Calculated properties

| Formula | Case | Method | Result |
|---|---|---|---|
| transition state of the gas-phase protolysis Rh(CH2CHCH2)3 + HN(CH3)2 → Rh(CH2CHCH2)2(N(CH3)2) + CH3CHCH2 | singlet path | ωB97X-D3(BJ) | r_Rh–C (breaking bond) 2.32 angstrom; Rh–C Mayer BO (bond being broken) 0.76; r_H–N (breaking bond) 1.38 angstrom; H–N Mayer BO (bond being broken) 0.30; incipient Rh–N bond distance 2.11 angstrom; Mayer's bond order for the nascent rhodium-nitrogen bond 0.46 |
| encounter complex for gas-phase conversion of Rh(CH₂CHCH₂)₃ and AlH₃ into RhH(CH₂CHCH₂)₂ and AlH₂(CH₂CHCH₂) by ligand exchange | singlet | ωB97X-D3(BJ) | Rh–C separation for the bond that undergoes scission in the reaction 2.17 angstrom; rhodium-carbon bond order from Mayer analysis for the bond that the reaction breaks 1.76; Al–H separation for the bond that undergoes scission in the reaction 1.61 angstrom; aluminum-hydrogen bond order from Mayer analysis for the bond that the reaction breaks 0.93; Rh-H internuclear distance for the bond formed in going from reactants to products 3.46 angstrom; MBO(Rh–H) for the bond formed during the reaction 0.00 |
| product-complex minimum on the gas-phase potential energy surface for the protolysis Rh(CH₂CHCH₂)(CO)₂ + CH₃OH → Rh(CH₃O)(CO)₂ + CH₃CHCH₂ | singlet | ωB97X-D3(BJ) | Rh–C separation for the bond that undergoes scission in the reaction 2.29 angstrom; rhodium-carbon bond order from Mayer analysis for the bond that the reaction breaks 0.81; H–O separation for the bond that undergoes scission in the reaction 4.27 angstrom; hydrogen-oxygen bond order from Mayer analysis for the bond that the reaction breaks 0.00; Rh-O internuclear distance for the bond formed in going from reactants to products 1.96 angstrom; MBO(Rh–O) for the bond formed during the reaction 0.61 |
| intermediate of the gas-phase ligand exchange Rh(C2H4)2Cp + Al(CH3)3 → Rh(C2H4)2(CH3) + Al(CH3)2Cp | singlet, with both the old and the new bonds | ωB97X-D3(BJ) | Rh–C separation for the bond that undergoes scission in the reaction 2.30 angstrom; rhodium-carbon bond order from Mayer analysis for the bond that the reaction breaks 0.70; Al–C separation for the bond that undergoes scission in the reaction 2.16 angstrom; aluminum-carbon bond order from Mayer analysis for the bond that the reaction breaks 0.50; Rh-C internuclear distance for the bond formed in going from reactants to products 2.16 angstrom; MBO(Rh–C) for the bond formed during the reaction 0.63 |